Computed values

compound  symmetry  theory  ΔH_f [eV atom⁻¹]
trigonal PbSi3C2Ge2  P3m1  rev-vdW-DF2  0.20